According to r²SCAN, ZrPd3Si5 (space group Imm2) has a heat of formation of -0.28 eV/atom.
At the r²SCAN level, orthorhombic FeAu₂In (space group Pmmm, #47) shows a heat of formation of 0.03 eV/atom.
According to MACE-MPA-0 (machine-learned potential), tetragonal In₆GaBi (space group P4/mmm, #123) has a heat of formation of 0.02 eV/atom.
According to MACE-MPA-0 (machine-learned potential), Ni5Mn3 (space group I4/mmm) has a heat of formation of -0.04 eV/atom.
According to GGA-PBEsol, rhombohedral In₄Al₃As₄Bi₃ (space group R3m, #160) has a heat of formation of -0.07 eV/atom.
At the LDA level, trigonal HgMnTe₂ (space group P3m1, #156) (remark: not the ground state) shows a heat of formation of 0.12 eV/atom.
At the r²SCAN-L level, tetragonal Hf₅RhCo₄ (space group P4/mmm, #123) (remark: doubtful: it includes the strain energy of another functional's geometry) shows a heat of formation of -0.44 eV/atom.
At the vdW-DF-cx level, monoclinic Zn₂Pb₂As₃P (space group C2, #5) shows a heat of formation of 0.06 eV/atom.
According to AM05, tetragonal La₅As₄P (space group I4/mmm, #139) (remark: doubtful: it includes the strain energy of another functional's geometry) has a heat of formation of -1.54 eV/atom.
At the HSE06 level, triclinic Rh₄Pt₆NiRu (space group P-1, #2) (remark: doubtful: it includes the strain energy of another functional's geometry) shows a heat of formation of -0.07 eV/atom.
At the r²SCAN level, V3Se2Te4 (space group P3m1) (spins ferromagnetic) (remark: doubtful: it includes the strain energy of another functional's geometry) shows a heat of formation of -0.52 eV/atom.
According to GGA-PBEsol, MgScInSiO6 (space group R3) has a heat of formation of -2.70 eV/atom.
According to r²SCAN+rVV10, tetragonal Sc₅HfLi₄ (space group P4/mmm, #123) has a heat of formation of 0.20 eV/atom.
According to LAK, tetragonal HfTa₄W₅ (space group P4/mmm, #123) (remark: doubtful: it includes the strain energy of another functional's geometry) has a heat of formation of 0.02 eV/atom.
At the HSE06 level, tetragonal ScAuIn₅ (space group P4/mmm, #123) shows a heat of formation of -0.25 eV/atom.
According to LDA, monoclinic Na₂PbHfSe₄ (space group P2/m, #10) (remark: doubtful: it includes the strain energy of another functional's geometry) has a heat of formation of -1.06 eV/atom.
At the r²SCAN-L level, Ba2SnTe3 (space group C2/c) (remark: doubtful: it includes the strain energy of another functional's geometry) shows a heat of formation of -1.42 eV/atom.
At the MACE-MPA-0 (machine-learned potential) level, trigonal Ca₂MgO₃ (space group P-3m1, #164) shows a heat of formation of -2.94 eV/atom.
At the MS-PBEl level, orthorhombic Y₂Au₃Si (space group Pmm2, #25) (remark: doubtful: it includes the strain energy of another functional's geometry) shows a heat of formation of -0.89 eV/atom.
At the LDA level, NbCo2Ge (space group Fm-3m) shows a heat of formation of -0.28 eV/atom.
According to r²SCAN+D3(BJ), Bi2S2Se (space group R-3m) has a heat of formation of -0.44 eV/atom.
According to MACE-MPA-0 (machine-learned potential), 2H-SiC (input structure: wurtzite (B4)) has a heat of formation of -0.27 eV/atom. As measured, SiC (3C, F-43m) has a formation enthalpy of -62.7 kJ/mol (298 K).
According to LAK, tetragonal GeZr₃O₈ (space group P-4m2, #115) (remark: doubtful: it includes the strain energy of another functional's geometry) has a heat of formation of -3.14 eV/atom.
According to r²SCAN, orthorhombic WTiSe₄ (space group Cmmm, #65) has a heat of formation of -0.62 eV/atom.
According to LAK, tetragonal HgGaC₄N₄S₄ (space group I-4, #82) (remark: doubtful: it includes the strain energy of another functional's geometry) has a heat of formation of 0.03 eV/atom.
At the rev-vdW-DF2 level, Hf2Ti2S5Se3 (space group Pm) shows a heat of formation of -1.45 eV/atom.
According to LDA, tetragonal CuGa₂Te₄ (space group P-42m, #111) has a heat of formation of -0.20 eV/atom.
At the RPA@PBEsol level, cubic NbCo₂Si (space group Fm-3m, #225) (remark: doubtful: it includes the strain energy of another functional's geometry) shows a heat of formation of -0.29 eV/atom.
According to r²SCAN, rhombohedral In₃Ga₄PAs₆ (space group R3m, #160) has a heat of formation of -0.39 eV/atom.
At the r²SCAN+D3(BJ) level, NbTiMoS6 (space group P3m1) shows a heat of formation of -1.24 eV/atom.
According to r²SCAN, monoclinic Ba₃SnTe₃S (space group Cm, #8) has a heat of formation of -1.66 eV/atom.
According to vdW-DF3-opt2, Sc4TeS2 (space group Cmcm) (remark: doubtful: it includes the strain energy of another functional's geometry) has a heat of formation of -1.56 eV/atom.